Calculated properties

An N atom (in C6H23HfN6Ti; bonded to H, Ti and Hf; donating an H bond to N) of the adsorbed product of the step Hf-N-H* + Ti(NMe2)4 → Hf-N-Ti(NMe2)3* + HNMe2 (earlier: HfCl4 binds at N-H and loses Cl as HCl, then NH3 replaces the grafted group's Cl with NH2, releasing HCl (three times)) on (0001) surface of β-Si3N4 with NH2 and NH coverages of 6.0 and 6.0 nm⁻² (surface concentration Γ = 0.67 nm⁻²) was studied in HSE06 ΔSCF on r2SCAN+rVV10 geometries (remark: not checked against measurements; the product may have lower forms), where its N 1s binding energy shift relative to N bonded to 2 C and Ti in gas-phase TDMAT equals -3.51 eV.
A pair made of P incorporated on the N sublattice and P incorporated on the N sublattice in gallium mononitride (GaN) (charge +2, atom: N with 4 Ga at 1.91 to 1.99 Å, 3.6 Å from the defect) was studied in PBEsol ΔSCF on r2SCAN geometries (remark: such values missed their lab check), where its N 1s binding energy shift with respect to the pristine bulk equals 0.80 eV.
An N atom (in C6H16N, which has no bond to the surface; bonded to H and 3 C; donating an H bond to O) of reacted NEt3 (turned into C6H16N (with H from the slab, with no bond to the surface)) on amorphous SiO2 with 4.1 OH per nm² (coverage 0.69 per nm²) was studied in r2SCAN ΔSCF on r2SCAN+rVV10 geometries (remark: not checked against measurements; one small patch, and a learned potential made the glass; the surface is metastable, as it has a lower form; other products may be lower), where its core-level N 1s binding-energy shift (relative to N bonded to 3 C in gaseous NEt3) equals 2.74 eV, its initial-state part of the N 1s shift (relative to N bonded to 3 C in gaseous NEt3) equals 3.49 eV and its final-state (screening) part of the N 1s shift (relative to N bonded to 3 C in gaseous NEt3) equals -0.75 eV.
An N atom (bonded to 2 C and Ti, and to Ga of the surface) of intact adsorbed Ti(NMe2)4 on amorphous InGaZnO4 with 6.9 OH per nm² (coverage 0.86 per nm²) was studied in HSE06 ΔSCF on r2SCAN+rVV10 geometries (remark: not checked against measurements; one small patch, and a learned potential made the glass; the surface is metastable, as it has a lower form), where its N 1s binding energy shift relative to N bonded to 2 C and Ti in gas-phase TDMAT equals 0.48 eV.
Within PBEsol ΔSCF on r2SCAN+rVV10 geometries, an N atom (in C6H18N3Zr; bonded to 2 C and Zr) of the adsorbed product of the step O-H* + Zr(NMe2)4 → O-Zr(NMe2)3* + HNMe2 on hydroxylated m-HfO2(-111) slab with 2.3 singly coordinated and 2.3 bridge-bonded OH groups per nm² of surface (surface concentration Γ = 0.76 nm⁻²) (remark: not checked against measurements; the product may have lower forms) is found to have a ΔBE(N 1s) relative to N bound to 2 C and Zr in Zr(NMe2)4(g) of -0.13 eV.
Within HSE06 ΔSCF on r2SCAN+rVV10 geometries, an N atom (in C9H17N2Zr; bonded to 2 C and Zr; one of 2 alike) of the adsorbed product of the step O-H* + ZrCp(NMe2)3 → O-Zr(C5H5)(NMe2)2* + HNMe2 on α-Al2O3 (0001) (hydroxylated, bridging OH: 15.3 nm⁻²) (surface concentration Γ = 0.73 nm⁻²) (remark: not checked against measurements; the product may have lower forms) is found to have a shift in N 1s binding energy from that of N bonded to 2 C and Zr in tris(dimethylamido)cyclopentadienylzirconium vapour of -1.72 eV.
Within r2SCAN ΔSCF on HSE06 geometries, an N atom (bonded to 1 H at 1.00 Å, 1 Al at 1.91 Å and 2 Ga at 1.97 Å; bonded to the added H; 3.9 Å into the Al0.25Ga0.75N from the interface at the N face (000-1) of GaN) at interstitial H (charge +1; 4.9 Å into the Al0.25Ga0.75N from the interface at the N face (000-1) of GaN) in a stack of fully strained Al0.25Ga0.75N on (0001) GaN (remark: atoms' shifts narrowly missed their lab check; one small model of the interface; the alloy is an ordered stand-in) is found to have a N 1s BE shift vs. the same atom without the defect of 1.30 eV.
Within r2SCAN ΔSCF on HSE06 geometries, an N atom (bonded to 1 H at 1.02 Å and 3 Si at 1.82 to 1.88 Å; 5.2 Å into the amorphous Si3N4 from the interface) in a stack of Si(111)–Si3N4 interface (remark: atoms' shifts narrowly missed their lab check; one small model of the interface) is found to have a N 1s chemical shift from the average binding energy in the bulk-like region of the amorphous Si3N4 of 2.07 eV.
An N atom (in C8H23HfN4; bonded to 2 C and Hf) of reacted Hf(NMe2)4 (split into C8H23HfN4 (on W) and H (on W)) on adsorbate-free W (110) facet (surface concentration Γ = 0.88 nm⁻²) was studied in RPBE ΔSCF on r2SCAN+rVV10 geometries (remark: not checked against measurements; other products may be lower; the hole is probably overscreened in this small cell; a charge-transfer final state, so the main line may lie higher), where its BE(N 1s) + Φ(adsorbate-free surface) − BE(N 1s, N bonded to 2 C and Hf in Hf(NMe2)4 gas) equals -0.06 eV.
An N atom (bonded to 2 C and Ta; one of 3 alike) of intact adsorbed Ta(NMe2)5 on bare RuAl(110) (coverage 1.00 per nm²) was studied in PBEsol ΔSCF on r2SCAN+rVV10 geometries (remark: not checked against measurements; at best metastable, as a reacted form is lower), where its core-level N 1s binding-energy shift (relative to N bonded to 2 C and Ta in gaseous Ta(NMe2)5, 1.45, 1.45 and 2.04 Å from its heavy neighbours, after adding the adsorbate-free surface's work function) equals -0.12 eV.
An N atom (bonded to 1 H at 1.01 Å and 2 Si at 1.71 to 1.75 Å; 5.1 Å from the defect's centre; 2.9 Å into the amorphous Si3N4 from the interface) at an N vacancy (charge 0; spin moment 1 μB; 5.8 Å into the amorphous Si3N4 from the interface) in a stack of SiO2-covered Si3N4 was studied in PBEsol ΔSCF on HSE06 geometries (remark: atoms' shifts narrowly missed their lab check; one small model of the interface; the mean of any spin-split line; atoms move off their sites), where its N 1s CLS vs. mean BE inside defect-free a-Si3N4 equals 0.42 eV.
An N atom (bonded to 2 H and C, and to Ru of the surface) of intact adsorbed BuNH2 on bare Ru(0001) (coverage 0.99 per nm²) was studied in PBEsol ΔSCF on r2SCAN+rVV10 geometries (remark: not checked against measurements), where its core-level N 1s binding-energy shift (relative to N bonded to 2 H and C in gaseous BuNH2, after adding the adsorbate-free surface's work function) equals 0.08 eV.